With r²SCAN+rVV10, we obtain for Cs(C2HO4)(C2H2O4)·2H2O in P-1 an electric field gradient (EFG) Vzz at cesium nuclei of -6.05 ×10²¹ V/m², a quadrupole asymmetry parameter for cesium of 0.42, a Cs quadrupolar coupling magnitude of 0.501 MHz and a highest nuclear quadrupole resonance frequency of cesium of 0.105 MHz.
Calculations on B2 MnHg with r2SCAN yield a Mn 3d orbital occupancy per atom of 5.6, a mean energy of the filled manganese 3d states measured from the Fermi level of -3.65 eV, a Hg 5d orbital occupancy per atom of 9.9 and a mean energy of the filled mercury 5d states measured from the Fermi level of -8.12 eV.